a-SiO<sub>2</sub> slab with 4.1 surface OH per nm², reaction OH* + Si(nBu)(OH)3 → C4H11O3Si* + H2O (Si(nBu)(OH)3 = butyltrihydroxysilane), in-plane cell area 1.45 nm², pressure of the gas 10 Pa; transition-state theory on HSE06-D3(BJ)//r2SCAN+rVV10 (remark: r2SCAN+rVV10 missed its lab check on sticking probabilities; one patch of a glass that a learned potential made; the adsorbed and transition states count from slightly different forms of the surface; the reference surface relaxed to a lower form; the slab has a lower form; with estimated vibrations); log₁₀ of the net reaction rate per surface site (s⁻¹) at 150 °C, side reactions ignored -3.0; log₁₀ of the net reaction rate per surface site (s⁻¹) at 250 °C, side reactions ignored -2.5; log₁₀ of the net reaction rate per surface site (s⁻¹) at 350 °C, side reactions ignored -2.5; log₁₀ of the net reaction rate per surface site (s⁻¹) at 450 °C, side reactions ignored -2.6